When C at the Σ7 (321)[-111] symmetric tilt grain boundary in fcc Cu (one solute atom per 0.96 nm²) is calculated with PBEsol (remark: only its sign in r2SCAN was checked against measurements), the Rice-Wang ΔW_sep per solute, no solute migration to a better surface site after cleavage (< 0 embrittling) is 0.17 eV.
We ran RPBE on germanium at the Σ17 (530)[001] symmetric tilt boundary of bcc Mo (area per solute atom of 0.87 nm²) (remark: only its sign in r2SCAN was checked against measurements) and found that its Rice-Wang change in work of separation per solute atom, solute at its most stable site on either fracture surface (negative if embrittling) is -1.62 eV.